optB88-vdW//rev-vdW-DF2 gives the reaction IrCp(CO)2* → Ir(cyclo[CCHCHCHCH])(CO)2* + H* on Ir(111) precovered with 3.7 NH per nm² (slab area 1.61 × 10⁻¹⁴ cm² per cell) (remark: the same calculation in rev-vdW-DF2 missed its lab check on clean surfaces' barriers; the layer has a lower arrangement that the search missed; the layer rearranges into a higher form than its reference, and a lower one may exist; the search may have missed a lower arrangement of the layer) a saddle-point energy with respect to the gaseous reactant of -1.85 eV and a transition-state energy relative to that on the clean surface, both referenced to the gas phase of 0.80 eV.

RPBE//rev-vdW-DF2 predicts that dissociation of adsorbed Si₃H₈ into SiH₃SiH₂SiH₂* and H* on the Ru/Si-terminated (110) surface of CsCl-type RuSi at an extra Si precoverage of 14.4 nm⁻² (slab area 0.97 × 10⁻¹⁴ cm² per cell) has a saddle-point energy with respect to the gaseous reactant of 1.09 eV.

rev-vdW-DF2 predicts that the reaction Si3H8* → SiH3SiH2SiH2* + H* on Si-terminated tetragonal WSi2(112) precovered with 6.4 Br per nm² (1.24 nm² cell) (remark: this method missed its lab check on clean surfaces' barriers; the layer has a lower arrangement that the search missed; the surface itself rearranges; the layer rearranges into a higher form than its reference, and a lower one may exist; the saddle is mainly another motion than the bond's breaking) has a saddle-point energy with respect to the gaseous reactant of 0.68 eV.

optB88-vdW//rev-vdW-DF2 predicts that HCOOH(ads) → CHOH(ads) + O(ads) on Ru(0001) with 0.6 nm⁻² of preadsorbed para-cymene (1.59 nm² cell, cymene: p-cymene) (remark: the same calculation in rev-vdW-DF2 missed its lab check on clean surfaces' barriers; any barrier to entering the layer is left out) has a saddle-point energy with respect to the gaseous reactant of -0.28 eV.

rev-vdW-DF2 predicts that F elimination from adsorbed PtF₆ to adsorbed PtF₅ on Si-terminated PtSi(011) (lattice axes b < a < c) carrying 2.5 H/nm² (slab area 1.58 × 10⁻¹⁴ cm² per cell) (remark: this method missed its lab check on clean surfaces' barriers; any barrier to entering the layer is left out; further bonds break past the saddle) has a saddle-point energy with respect to the gaseous reactant of -6.42 eV.

RPBE//rev-vdW-DF2 predicts that the reaction CH3CH(CH3)OH* → CH3C(CH3)OH* + H* on Mo(110) precovered with 1.8 CH2CHCHCH2 per nm² (1.12 nm² cell) (remark: the layer has a lower arrangement that the search missed; any barrier to entering the layer is left out) has a saddle-point energy with respect to the gaseous reactant of 1.33 eV.

rev-vdW-DF2 gives the dissociation of SiH₃N(CH₃)₂* into N(CH₃)₂* and SiH₃* on the Si-terminated NbSi₂(10-12) slab precovered by CH₃O at 3.9 per nm² (slab area 1.53 × 10⁻¹⁴ cm² per cell) (remark: this method missed its lab check on clean surfaces' barriers; only an estimate, as no saddle converged; further bonds break past the saddle) a saddle-point energy with respect to the gaseous reactant of -1.05 eV and a transition-state energy relative to that on the clean surface, both referenced to the gas phase of 0.35 eV.

rev-vdW-DF2 predicts that the reaction Co(iPr-amd)2* → Co(CH3CH(CH3)NC(CH3)NC(CH3)CH3)(iPr-amd)* + H* on Co/Si-terminated CoSi(100) precovered with 5.1 Cl per nm² (1.56 nm² cell, iPr-amd: N,N'-diisopropylacetamidinate) (remark: this method missed its lab check on clean surfaces' barriers; any barrier to entering the layer is left out) has a saddle-point energy with respect to the gaseous reactant of -0.66 eV.

rev-vdW-DF2 predicts that the reaction CH3CH2OH* → CH2CH2OH* + H* on Rh(111) precovered with 3.0 PF3 per nm² (1.01 nm² cell) (remark: this method missed its lab check on clean surfaces' barriers; any barrier to entering the layer is left out) has a saddle-point energy with respect to the gaseous reactant of -0.24 eV.

r2SCAN+rVV10//rev-vdW-DF2 gives the splitting of surface-bound SiH₃Cl into adsorbed SiH₂Cl and one hydrogen adatom on the silicon-terminated (112) face of tetragonal MoSi₂ precovered with 19.4 molybdenum atoms per square nanometer (slab area 1.24 × 10⁻¹⁴ cm² per cell) (remark: the same calculation in rev-vdW-DF2 missed its lab check on clean surfaces' barriers; the path may rise further; only an estimate, as no saddle converged) a saddle-point energy with respect to the gaseous reactant of -0.79 eV.

RPBE//rev-vdW-DF2 gives the reaction Ru(dmbd)(CO)3* → Ru(CH3C(CH2)C(CH2)CH2)(CO)3* + H* on Al-terminated RuAl(100) precovered with 1.2 dmbd per nm² (1.61 nm² cell, dmbd: 2,3-dimethylbutadiene) (remark: the barrier may be far too high, as the path may not begin at the reactant's lowest pose; any barrier to entering the layer is left out) a saddle-point energy with respect to the gaseous reactant of 2.20 eV.

optB88-vdW//rev-vdW-DF2 predicts that Al(CH₃)₂Cl* → Al(CH₃)₂* + Cl* on F-precovered Al/Rh-terminated RhAl(110) (11.9 F/nm²) (slab area 1.01 × 10⁻¹⁴ cm² per cell) (remark: the same calculation in rev-vdW-DF2 missed its lab check on clean surfaces' barriers; the layer has a lower arrangement that the search missed; the surface itself rearranges; may include a further rebuilding of the surface; any barrier to entering the layer is left out) has a saddle-point energy with respect to the gaseous reactant of -1.67 eV.

r2SCAN+rVV10//rev-vdW-DF2 predicts that the reaction Ni(CH2CHCH2)(Cp)* → Ni(CH2CHCH)(Cp)* + H* on Si-terminated NiSi2(111) precovered with 5.2 I per nm² (slab area 1.15 × 10⁻¹⁴ cm² per cell) (remark: the same calculation in rev-vdW-DF2 missed its lab check on clean surfaces' barriers; the barrier may be too high, as the path starts above the reactants' lowest state; the barrier may be too low, as DFT didn't follow the whole path; any barrier to entering the layer is left out) has a saddle-point energy with respect to the gaseous reactant of -0.36 eV.

RPBE//rev-vdW-DF2 predicts that the elementary step SiH₂Cl₂* → SiHCl₂* + H* on the Si-precovered (7.6 per nm²) Si-terminated IrSi(011) surface, axes b < a < c (slab area 1.57 × 10⁻¹⁴ cm² per cell) has a saddle-point energy with respect to the gaseous reactant of 0.54 eV and a transition-state energy relative to that on the clean surface, both referenced to the gas phase of 0.17 eV.

optB88-vdW//rev-vdW-DF2 gives the SiH₂I–I bond-breaking step SiH₂I₂* → SiH₂I* + I* on Si-terminated Mo₃Si(110) with 3.0 CO nm⁻² preadsorbed (slab area 1.35 × 10⁻¹⁴ cm² per cell) (remark: the same calculation in rev-vdW-DF2 missed its lab check on clean surfaces' barriers) a saddle-point energy with respect to the gaseous reactant of -1.52 eV and a transition-state energy relative to that on the clean surface, both referenced to the gas phase of 0.06 eV.

RPBE//rev-vdW-DF2 gives Al(CH₃CH(CH₂)CH₃)3* → Al(CH₃CH(CH₂)CH₃)2* + CH₃CH(CH₂)CH₃* on the mixed Al/Ni-terminated (110) surface of NiAl with 6.1 Cl/nm² preadsorbed (slab area 1.64 × 10⁻¹⁴ cm² per cell) (remark: the saddle has no imaginary mode on a rigid slab; the layer rearranges into a higher form than its reference, and a lower one may exist; the search may have missed a lower arrangement of the layer; the saddle is mainly another motion than the bond's breaking) a saddle-point energy with respect to the gaseous reactant of 1.76 eV.